DFT results

With LAK on r²SCAN geometries, we obtain for an O atom (neighbours Zn at 1.91 Å (which has 3 O), Zn at 2.06 Å (4 O), In at 2.11 Å (6 O), In at 2.17 Å (6 O); 3.09 Å from the defect) at an O vacancy with one H 2.8 Å away (charge 0; as H on metal; the missing O was bonded to 1 Ga and 3 Zn; the metals nearest to the vacant site are Zn at 1.9 Å, In at 2.2 Å, Zn at 2.6 Å, Zn at 2.7 Å and Zn at 3.1 Å) in InGaZnO<sub>4</sub> quenched into the amorphous state at 3 K ps⁻¹ (remark: a learned potential made the glass; it may ionize in a larger cell; this form is never the stable one in HSE06) an integrated s spin density within the atom's PAW sphere of 0.005 electrons and a n<sub>p</sub>↑ − n<sub>p</sub>↓ within the atomic PAW sphere of 0.039 electrons.